Calculated properties

According to HSE12, a Ti(Pt) center in moncheite (platinum ditelluride) (x_Ti = 16.7%) (remark: doubtful: the run may have ended in a false, metastable or unconverged electronic or spin state) has a total spin moment per cell of 0.001 Bohr magnetons and a largest local magnetic moment (spin contribution) of 0.018 Bohr magnetons. At the r2SCAN meta-GGA level, GdNbO4 (P2/c) shows a net magnetic moment μ of 1.17 μ_B/atom. At the r2SCAN meta-GGA level, the (110) surface of Fe4PtNi (Pmmm) (4.2 Å film) (remark: doubtful) shows a γ_surf of 2.02 J/m^2. At the rSCAN level, a Ga(Pt) center in trigonal PtSSe (P-3m1) (1-in-8 replacement) shows a DOS within ~0.4 eV of EF of 0.191 states/eV per atom. According to RS-DDH, a V(Pm)⁰ center in A-type promethium(III) oxide (supercell of 30 atoms) (remark: 4f levels left out; 4f moments left out) has a calculated largest energy gap near the Fermi level of 3.709 eV, a calculated E_gap (HOMO-LUMO) of 1.672 eV, a total spin moment per cell of 3 Bohr magnetons and a largest local magnetic moment (spin contribution) of 0.669 Bohr magnetons. According to PET-MAD-S 1.6 (machine-learned potential), an As(Se) center (site 1 of 2) in rhombohedral ScInSe2 (R3m) (1-in-26 replacement) has a substitution energy E_sub of 1.37 eV. At the r²SCAN+D4 level, an Au(Hg) center in monoclinic HgGa2S2Se2 (C2) (1-in-5 replacement) shows a total spin moment per cell of 0.995 Bohr magnetons and a largest local magnetic moment (spin contribution) of 0.245 Bohr magnetons. According to DFT (PBEsol), a Mn(Ni) center in monoclinic Ca2NiWO6 (P2_1/c) (1-in-4 replacement) (remark: doubtful: the moment doesn't fit the electron count, so bands are partly filled on this k-mesh) has a total spin moment per cell of 10.14 Bohr magnetons and a largest local magnetic moment (spin contribution) of 3.688 Bohr magnetons. At the r2SCAN meta-GGA level, a vanadium-for-Mo substitution in cubic NbMoCr4 (F-43m) (1-in-4 replacement) shows a substitution energy E_sub of -0.22 eV. According to DFT (PBEsol), the (100) surface of Hf4GeSi (I422) (13.1 Å film) has a workfunction of 3.10 eV. According to SOGGA, rhombohedral Nb3Mo3CoCu (R3) has a DOS within ~0.4 eV of EF of 1.111 states/eV per atom, a spin polarization ratio near the Fermi energy of 4.16 % and a largest local magnetic moment (spin contribution) of 0.839 Bohr magnetons. At the r2SCAN meta-GGA level, a V(Se)⁰ center (next to 1 Pt and 2 Sn) in a sheet of SnPtS2Se2 (supercell of 36 atoms) (remark: doubtful) shows an ionization potential (IP) of 5.63 eV. According to HSE03+SOC, the (100) orthorhombic Ca2CdBi2 surface (Cmc2_1) (9.5 Å slab) has a calculated Eg (direct) of 0.167 eV. According to rVV10, a sheet of Pt3TeS5 (Cm) (2 layers) (remark: doubtful) has a conduction band minimum below the vacuum level of 4.48 eV. According to r2SCAN meta-GGA, a Zn(In) center (next to 12 Cu, 1 In and 3 Mg) in monoclinic MgCu8In3 (Cm) (1-in-9 replacement) has a DOS within ~0.4 eV of EF of 0.353 states/eV per atom. According to HSE06 hybrid DFT, a (001)-oriented slab of Nb2Ru (film thickness ~10 Å) has a calculated energy gap of 0.00 eV. At the r2SCAN meta-GGA level, zircon-type holmium orthovanadate shows a largest local magnetic moment (spin contribution) of 3.933 Bohr magnetons. At the DFT (PBEsol) level, monoclinic Mg2Au3AgHg3 (Cm) shows a DOS within ~0.4 eV of EF of 0.245 states/eV per atom. At the HSE06 hybrid DFT level, the (001) monoclinic Pd5Al2 surface (C2/c) (7.1 Å slab) (remark: doubtful: it includes the strain energy of another functional's geometry) shows a γ_surf of 1.58 J/m^2. According to r²SCAN0, CaAu2SiS4 (I222) has an optical absorption threshold at 10 per micron of 4.107 eV, an optical reflectivity at a wavelength of 589 nm of 16.38 %, a refractive index n (λ = 589 nm) of 2.360, an optical constant k at λ = 589 nm of 0.000, a refractive index n (λ = 193 nm) of 2.559 and an optical constant k at λ = 193 nm of 1.633. According to PBEsol+D3(BJ), tetragonal Na4H8InBO8Cl2 (P-4m2) (remark: doubtful: it includes the strain energy of another functional's geometry) has a formation energy per atom of -1.55 eV per atom. According to r²SCAN+SOC, the (100) tetragonal BaCa2Au2 surface (I4/mmm) (4.8 Å slab) (remark: doubtful: it includes the strain energy of another functional's geometry) has a γ_surf of 0.47 J/m^2. At the r²SCAN+rVV10+SOC level, the (100) tetragonal ordered GaAs0.6Sb0.4 surface (I-4m2) (8.3 Å slab) (remark: doubtful: it includes the strain energy of another functional's geometry) shows a γ_surf of 0.73 J/m^2. According to DFT (PBEsol), the (100) monoclinic RbO2F2 surface (C2/m) (6.7 Å slab) has a workfunction of 5.92 eV.